{"compound": "amorphous SiO2 with 4.1 OH per 100 Å² of surface", "system": "reaction O-H* + Hf(OtBu)4 → O-Hf(OtBu)3* + tBuOH (Hf(OtBu)4 = tetrakis(tert-butoxo)hafnium) at a full inhibitor layer of acetic acid (bound by AcOH + OH* → C2H3O2* + H2O; 3.4 per nm²), simulation cell cross-section 1.45 nm²", "method": "ωB97M-V//r2SCAN+rVV10", "remark": "not checked against measurements; an unconfirmed saddle; one patch of a glass that a learned potential made; the slab has a lower form", "transition-state energy (relative to the separated reactants) [eV]": -0.63, "activation barrier (from the adsorbed state) [eV]": 0.72}
{"compound": "clean Ru(0001)", "system": "reaction [C5H14NSi]* + Ru(EtCp)(dmpd) → dmpd* + [C5H14NSi]Ru(EtCp)* (Ru(EtCp)(dmpd) = (2,4-dimethylpentadienyl)(ethylcyclopentadienyl)ruthenium) at a full inhibitor layer of (dimethylamino)trimethylsilane (bound by SiMe3(NMe2) → SiC5H14N* + ½ H2; 1.9 per nm²), simulation cell cross-section 1.57 nm²", "method": "optB88-vdW//r2SCAN+rVV10", "remark": "not checked against measurements; from a constrained structure, not a true saddle", "transition-state energy (relative to the separated reactants) [eV]": 3.59, "activation barrier (from the adsorbed state) [eV]": 4.43}
{"compound": "amorphous Al2O3 with 7.2 OH per 100 Å² of surface", "system": "reaction O-H* + MoO2Cl2 → O-MoO2Cl* + HCl at a full inhibitor layer of benzotriazole (bound by benzotriazole + OH* → C6H4N3* + H2O; 3.6 per nm²), less one molecule per cell,, simulation cell cross-section 1.11 nm²", "method": "HSE06-D3(BJ)//r2SCAN+rVV10", "remark": "not checked against measurements; one patch of a glass that a learned potential made; the slab has a lower form", "transition-state energy (relative to the separated reactants) [eV]": -0.42, "activation barrier (from the adsorbed state) [eV]": 0.97, "reaction energy (from the separated reactants to the adsorbed products) [eV]": -0.63, "reaction energy (from the separated reactants to the separated products) [eV]": -0.43}
{"compound": "amorphous HfO2 with 6.7 OH per 100 Å² of surface", "system": "reaction O-H* + HfCl4 → O-HfCl3* + HCl at a full inhibitor layer of trimethoxy(phenyl)silane (bound by SiPh(OMe)3 + H* → SiC8H11O2* + CH4O; 2.5 per nm²), simulation cell cross-section 1.19 nm²", "method": "rev-vdW-DF2//r2SCAN+rVV10", "remark": "not checked against measurements; an unconfirmed saddle; one patch of a glass that a learned potential made; other bonds change too", "transition-state energy (relative to the separated reactants) [eV]": 0.64, "activation barrier (from the adsorbed state) [eV]": 1.37, "shift of the transition-state energy by the inhibitor (inhibited less uninhibited surface, each at its best site) [eV]": 1.95}
{"compound": "bare Mo(110)", "system": "reaction TaCl5 → TaCl4* + Cl* at a full inhibitor layer of aniline (bound by aniline → C6H6N* + ½ H2; 2.6 per nm²), less one molecule per cell,, 1.54 nm² cell", "method": "rev-vdW-DF2//r2SCAN+rVV10", "remark": "not checked against measurements", "transition-state energy (relative to the separated reactants) [eV]": -2.72, "activation barrier (from the adsorbed state) [eV]": 0.73, "reaction energy (from the separated reactants to the adsorbed products) [eV]": -2.98}
{"compound": "amorphous TiO2 with 4.1 OH per 100 Å² of surface", "system": "reaction O-H* + HfCl4 → O-HfCl3* + HCl at a full inhibitor layer of trimethoxy(propyl)silane (bound by Si(nPr)(OMe)3 + H* → SiC5H13O2* + CH4O; 2.0 per nm²), simulation cell cross-section 1.46 nm²", "method": "r2SCAN+rVV10", "remark": "not checked against measurements; from a constrained structure, not a true saddle; one patch of a glass that a learned potential made; the top may be a constrained point on the way into the layer", "transition-state energy (relative to the separated reactants) [eV]": -0.55, "shift of the transition-state energy by the inhibitor (inhibited less uninhibited surface, each at its best site) [eV]": 0.93}
{"compound": "clean W(110)", "system": "reaction Hf(NMe2)4 → C8H23HfN4* + H* (by C-H scission; Hf(NMe2)4 = tetrakis(dimethylamido)hafnium) at a full inhibitor layer of butylamine (bound by BuNH2 → C4H10N* + ½ H2; 6.1 per nm²), simulation cell cross-section 1.48 nm²", "method": "optB88-vdW//r2SCAN+rVV10", "remark": "not checked against measurements; from a constrained structure, not a true saddle; the inhibitors move aside, over an unknown barrier", "transition-state energy (relative to the separated reactants) [eV]": 6.46, "activation barrier (from the adsorbed state) [eV]": 7.24, "shift of the transition-state energy by the inhibitor (inhibited less uninhibited surface, each at its best site) [eV]": 9.38}
{"compound": "bare TiN(100)", "system": "reaction Mo(cht)(CO)3 → C10H7MoO3* + H* (by C-H scission, on the surface's metal atoms; Mo(cht)(CO)3 = tricarbonyl(cycloheptatriene)molybdenum) at a full inhibitor layer of acetic acid (bound by AcOH → C2H3O2* + ½ H2; 5.6 per nm²), less one molecule per cell,, 1.78 nm² cell", "method": "r2SCAN+rVV10", "remark": "not checked against measurements", "transition-state energy (relative to the separated reactants) [eV]": 1.17, "activation barrier (from the adsorbed state) [eV]": 2.32, "shift of the transition-state energy by the inhibitor (inhibited less uninhibited surface, each at its best site) [eV]": 1.88, "reaction energy (from the separated reactants to the adsorbed products) [eV]": 1.10}